formula & symmetry & theory & mean atomic volume [Å³ per atom] \\
\hline
LiMgAs & F-43m & HSE06 & 20 \\
Rb$_2$SrBeI$_6$ & No. 36 & r2SCAN & 46 \\
Sm$_2$VO$_4$(PO$_4$) & No. 119 & r2SCAN & 13 \\
Ba$_2$SmTaO$_6$ & No. 12 & r2SCAN & 16 \\
ordered MnRh$_2$Sn$_{0.5}$Ge$_{0.5}$ & No. 166 & r2SCAN & 15 \\
ordered Cs$_{0.5}$Rb$_{0.5}$C & No. 62 & r2SCAN & 29 \\
CeRuN2 & P4/mmm & r2SCAN & 13 \\
NaAlBr$_4$ & No. 121 & r2SCAN+rVV10 & 32 \\
Ti$_2$Fe$_3$Sb$_2$ & No. 160 & r2SCAN & 15 \\
Nb$_3$RhH & No. 131 & r2SCAN+rVV10 & 14 \\
KNO & C2/c & r2SCAN & 16 \\
BeSb2 & C2221 & r2SCAN & 28 \\
Li$_3$CrO$_4$ & No. 13 & r2SCAN+U & 8 \\
YHgPb & No. 189 & r2SCAN & 27 \\
InBO$_2$ & No. 4 & optB86b-vdW & 16 \\
SrUO$_4$ & No. 166 & r2SCAN & 14 \\